First-principles data

BaPbHf2O6 [Amm2, No. 38]; r2SCANh; calculated largest spacing between adjacent energy levels near the Fermi level 4.986 eV; calculated HOMO-LUMO energy gap ΔEHL 4.986 eV